First-principles data

Calculations on trivalent Ge center back-bonded to two Ge atoms and one O atom near the Ge(001)/GeO2 interface (0.9 Å into the Ge from interface 1, total charge 0, reaction: among the atoms of Ge-H + HCl, a step that breaks Ge-H and O-H and forms Ge-Cl and H-H) with HSE06 + transition-state theory with a kT/h prefactor (remark: one path at one site in one model; a more direct path may be much lower; not checked against measurements) yield a log10(k_forward [s⁻¹]), ZPE included, at 125 °C of -1.1 and a log10(k_forward [s⁻¹]), ZPE included, at 400 °C of 4.9.
Calculations on a Ga dangling bond (backed by two As and one O) near the interface of Al2O3 on cation-terminated In0.5Ga0.5As(001) (0.5 Å into the In0.5Ga0.5As from interface 1, the upper cation-terminated (001) face of In0.5Ga0.5As against Al2O3, total charge 0, reaction: Ga-H + H2O → Ga-OH + H2) with r2SCAN + transition-state theory with a kT/h prefactor (remark: one path at one site in one model; not checked against measurements) yield a log10(k_forward [s⁻¹]), ZPE included, at 125 °C of -0.5 and a log10(k_forward [s⁻¹]), ZPE included, at 400 °C of 5.2.
With RPBE + transition-state theory with a kT/h prefactor, we obtain for trivalent Si center back-bonded to two Si atoms and one O atom near the Si(001)/HfSiO4 interface (0.7 Å into the Si from interface 1, the upper (001) face of Si against HfSiO4, total charge 0, reaction: Si-H + H′2 → Si-H′ + HH′) (remark: one path at one site in one model; the same calculation in HSE06 missed its lab check) a log10(k_forward [s⁻¹]), ZPE included, at 125 °C of -12.4 and a log10(k_forward [s⁻¹]), ZPE included, at 400 °C of -1.8.
Calculations on a normal Si-O bond close to the Si(001)/SiO2 interface (0.7 Å into the amorphous SiO2 from interface 1, total charge 0, reaction: among the atoms of Si-O + HF, a step that breaks F-H and forms Si-F and O-H) with r2SCAN + transition-state theory with a kT/h prefactor (remark: one path at one site in one model; a more direct path may be much lower; the reactants have a lower arrangement; not checked against measurements) yield a log10(k_forward [s⁻¹]), ZPE included, at 125 °C of 2.4 and a log10(k_forward [s⁻¹]), ZPE included, at 400 °C of 6.9.
Calculations on a •N=Si2 center near the Si3N4 interface with polar Al0.25Ga0.75N surfaces (4.8 Å into the amorphous Si3N4 from interface 2, the N face, (000-1), of Al0.25Ga0.75N against Si3N4, total charge 0, reaction: N-H + H′2 → N-H′ + HH′) with HSE06 + transition-state theory with a kT/h prefactor (remark: one path at one site in one model; more than one step, with one saddle converged; HSE06 and r2SCAN have different tops; not checked against measurements) yield a log10(k_forward [s⁻¹]), ZPE included, at 125 °C of 1.6, a log10(k_forward [s⁻¹]), ZPE included, at 400 °C of 6.4, a log10 kr (s⁻¹, ZPE-corrected, T = 125 °C) of 1.6 and a log10 kr (s⁻¹, ZPE-corrected, T = 400 °C) of 6.4.
With HISS + transition-state theory with a kT/h prefactor, we obtain for a near-interface Si dangling bond with three C neighbours at nitrided SiO2 on the (0001) and (000-1) faces of 4H-SiC (0.7 Å into the 4H-SiC from interface 1, the Si face, (0001), of 4H-SiC against nitrided SiO2, total charge 0, reaction: Si-H + HCl → Si-Cl + H2) (remark: one path at one site in one model; not checked against measurements) a log10(k_forward [s⁻¹]), ZPE included, at 125 °C of -3.5 and a log10(k_forward [s⁻¹]), ZPE included, at 400 °C of 3.4.
With HSE06 + transition-state theory with a kT/h prefactor, we obtain for a Si dangling bond (backed by two Si and one Ge, a centre of the Pb family) near the interface of SiO2 on strained Si0.5Ge0.5(001), lattice-matched in-plane to Si (0.9 Å into the Si0.5Ge0.5 from interface 1, total charge 0, reaction: Si-H → bare Si + H in a nearby bond) (remark: one path at one site in one model; more than one step, with one saddle converged; this method missed its lab check) a log10(k_forward [s⁻¹]), ZPE included, at 125 °C of -18.8 and a log10(k_forward [s⁻¹]), ZPE included, at 400 °C of -5.6.
With RPBE + transition-state theory with a kT/h prefactor, we obtain for a threefold-coordinated Ga atom with one dangling bond and three N neighbours, near the interface between SiO2 and the polar faces of GaN (0.7 Å into the GaN from interface 1, the Ga face, (0001), of GaN against SiO2, total charge 0, reaction: Ga-Cl + H2O → Ga-OH + HCl) (remark: one path at one site in one model; not checked against measurements) a log10(k_forward [s⁻¹]), ZPE included, at 125 °C of -10.8, a log10(k_forward [s⁻¹]), ZPE included, at 400 °C of -0.9, a log10 kr (s⁻¹, ZPE-corrected, T = 125 °C) of 8.9 and a log10 kr (s⁻¹, ZPE-corrected, T = 400 °C) of 10.8.
Calculations on a regular O atom near the interface of amorphous Al2O3 on SnO(001) (3.8 Å into the amorphous Al2O3 from interface 2, total charge +1, reaction: O-H → H on another O, sought towards the channel's middle) with r2SCAN+rVV10 + transition-state theory with a kT/h prefactor (remark: one path at one site in one model; not checked against measurements) yield a log10(k_forward [s⁻¹]), ZPE included, at 125 °C of 1.2, a log10(k_forward [s⁻¹]), ZPE included, at 400 °C of 6.2, a log10 kr (s⁻¹, ZPE-corrected, T = 125 °C) of -2.5 and a log10 kr (s⁻¹, ZPE-corrected, T = 400 °C) of 4.0.
With HISS + transition-state theory with a kT/h prefactor, we obtain for an As dangling bond (backed by two Ga) near the interface of Al2O3 on As-terminated GaAs(001) (0.7 Å into the GaAs from interface 1, the upper As-terminated (001) face of GaAs against Al2O3, total charge 0, reaction: As-H → H in one of that atom's back bonds) (remark: one path at one site in one model; the bonds that change differ from those named; not checked against measurements) a log10(k_forward [s⁻¹]), ZPE included, at 125 °C of -8.5 and a log10(k_forward [s⁻¹]), ZPE included, at 400 °C of 0.5.
With RPBE + transition-state theory with a kT/h prefactor, we obtain for an unbroken Al-O bond near the Al2O3-on-4H-SiC(0001) interface (1.3 Å into the amorphous Al2O3 from interface 1, the Si face, (0001), of 4H-SiC against Al2O3, total charge 0, reaction: Al-O + H2O → Al-OH + H-O) (remark: one path at one site in one model; an end point may not be fully relaxed; r2SCAN's zero-point terms may not suit the hybrids; not checked against measurements) a log10(k_forward [s⁻¹]), ZPE included, at 125 °C of -1.7, a log10(k_forward [s⁻¹]), ZPE included, at 400 °C of 4.5, a log10 kr (s⁻¹, ZPE-corrected, T = 125 °C) of 8.5 and a log10 kr (s⁻¹, ZPE-corrected, T = 400 °C) of 10.5.